| compound | space group | system | functional | remark | result |
|---|---|---|---|---|---|
| Pd3 S4 Y1 | Pm$\bar{3}$n | - | r2SCAN+D3(BJ) | - | density of states within about 0.4 eV of the Fermi level 0.272 states/eV per atom |
| Cu2 Pt3 W1 | P4/mmm | - | DFT-LDA | - | density of states within about 0.4 eV of the Fermi level 0.625 states/eV per atom |
| In1 Sc1 Zr1 | P6$_{3}$/mmc | substitutional tin impurity at the indium site, substituted fraction x = 1/12 | HSEsol | doubtful: the cells may differ in a second way, such as a distortion that only some of them made, so their differences needn't come from the stated change | density of states within about 0.4 eV of the Fermi level 0.777 states/eV per atom |
| Pt1 Sn1 Te1 | Pca2$_{1}$ | neutral tin vacancy, 24-atom simulation cell | HSE06 hybrid DFT | - | density of states within about 0.4 eV of the Fermi level 0.168 states/eV per atom |
| Ni3Si | Pm-3m | Sb substituting for Si, 1 in 8 | MS-B86bl | - | density of states within about 0.4 eV of the Fermi level 0.580 states/eV per atom |
| Ru1 Y8 | P$\bar{6}$2m | - | r2SCAN meta-GGA | - | density of states within about 0.4 eV of the Fermi level 1.212 states/eV per atom |
| Fe1 Mn1 O7 Sr3 | I4mm | - | DFT (PBEsol) | - | density of states within about 0.4 eV of the Fermi level 0.227 states/eV per atom; largest spin moment on one atom 2.721 μB |
| Mo1 Ta2 W4 | R$\bar{3}$m | - | SG4 | - | density of states within about 0.4 eV of the Fermi level 0.411 states/eV per atom |
| C2 P1 Sb1 Ti4 | P$\bar{6}$m2 | substitutional lead impurity at the antimony site, substituted fraction x = 1/4 | r2SCAN+SOC | - | density of states within about 0.4 eV of the Fermi level 0.449 states/eV per atom |
| Co1 Ni2 Rb2 S4 | Fmmm | - | DFT (PBEsol) | - | density of states within about 0.4 eV of the Fermi level 0.344 states/eV per atom; spin polarisation near the Fermi level -63.87 %; largest spin moment on one atom 0.862 μB |
| MgCuPI | Pmm2 | neutral Cu-on-P antisite, 32-atom cell | LAK | - | density of states within about 0.4 eV of the Fermi level 0.372 states/eV per atom |
| Au1 Cu2 Hf3 Zn3 | P31m | substitutional zirconium impurity at the hafnium site, substituted fraction x = 1/9 | r2SCAN meta-GGA | - | density of states within about 0.4 eV of the Fermi level 0.546 states/eV per atom |
| Ga5 Rh6 Sc1 | C2/m | neutral rhodium vacancy (next to 7 Ga, 6 Rh and 1 Sc), 36-atom simulation cell | r2SCAN meta-GGA | - | density of states within about 0.4 eV of the Fermi level 0.306 states/eV per atom |
| B4 Cr2 V1 W3 | C2 | neutral tungsten vacancy (site 1 of 2), 30-atom simulation cell | rev-vdW-DF2 | - | density of states within about 0.4 eV of the Fermi level 0.471 states/eV per atom |
| Cd5 Hg2 Mg1 Te8 | Pm | neutral tellurium vacancy (site 1 of 8), 32-atom simulation cell | r2SCAN+SOC | - | density of states within about 0.4 eV of the Fermi level 0.156 states/eV per atom |
| B2 cobalt monoaluminide | Pm$\bar{3}$m | substitutional mercury impurity at the aluminum site, substituted fraction x = 1/16 | MN12-SX | - | density of states within about 0.4 eV of the Fermi level 0.123 states/eV per atom |
| iridium dioxide | P4$_{2}$/mnm | substitutional lutetium impurity at the iridium site, substituted fraction x = 1/8 | DFT (PBEsol) | - | density of states within about 0.4 eV of the Fermi level 0.504 states/eV per atom |
| Ba2 Ga3 In1 Mg4 | P$\bar{4}$m2 | substitutional cadmium impurity at the magnesium site (site 2 of 3), substituted fraction x = 1/16 | r2SCAN+SOC | - | density of states within about 0.4 eV of the Fermi level 0.577 states/eV per atom |
| A15 Nb$_{3}$Pt | Pm$\bar{3}$n | substitutional nickel impurity at the platinum site, with 25% nickel | DFT-LDA | doubtful: the average over energy may be far from the value at the Fermi level itself, and can even change the other way | density of states within about 0.4 eV of the Fermi level 1.088 states/eV per atom |
| W2IrRh5 | Amm2 | - | HSE06 hybrid DFT | - | density of states within about 0.4 eV of the Fermi level 0.521 states/eV per atom |
| Au6 In2 Sn1 | C2/m | neutral indium-on-gold antisite defect (next to 5 Au, 4 In and 1 Sn), 27-atom simulation cell | r2SCAN meta-GGA | - | density of states within about 0.4 eV of the Fermi level 0.311 states/eV per atom |
| Al1 In3 Y12 | P4/mmm | neutral indium vacancy (site 1 of 2), 32-atom simulation cell | mBEEF | - | density of states within about 0.4 eV of the Fermi level 1.354 states/eV per atom |
| Ir6 Ni1 Ru1 | P4/mmm | neutral ruthenium-on-nickel antisite defect, 32-atom simulation cell | r2SCAN meta-GGA | - | density of states within about 0.4 eV of the Fermi level 0.954 states/eV per atom |
| Al8 Ca1 Sr3 | P3m1 | substitutional lead impurity at the aluminum site (site 1 of 4), substituted fraction x = 1/24 | DFT (PBEsol) | - | density of states within about 0.4 eV of the Fermi level 0.497 states/eV per atom |